{"formula": "metal-insulator-metal stack (amorphous HfO₂, TiN(001) electrodes, O excess of 5.2 atoms/nm²)", "case": "Ti atom (bonded to 5 N at 1.99 to 2.25 Å and 1 O at 2.06 Å; bonded to the added N; in the electrode's outer plane) at interstitial N (1.2 Å outside the electrode's outer plane) in a stack", "xc": "LAK ΔSCF on r2SCAN geometries", "remark": "atoms' shifts narrowly missed their lab check; one small model of the interface; the stack has a lower, rebuilt form; includes a wider rearrangement of the stack", "EB(Ti 2p3/2) relative to EF, calibrated to one measured peak [eV]": 455.66, "shift in the titanium 2p binding energy from its average in the interior of the electrode in the structure without the defect [eV]": 0.73}